Simulation summary

According to DFT-HSE06, TlInSn2Bi2 in Pc (remark: doubtful: it includes the strain energy of another functional's geometry) has a ΔE relative to the Pm configuration of -0.661 meV/atom.